Computed values

We ran TASK on K3Na3Cd3Sn2PbS12 in #5 (remark: doubtful) and found that its electron band mass is 2.39 m_0. When neutral V_{Co} (next to 4 Co and 8 Pt) in intermetallic Co3Pt5 in #65 (32-atom cell, Co-rich growth conditions) is calculated with DFT (r2SCAN), the formation energy E_f is 1.48 eV.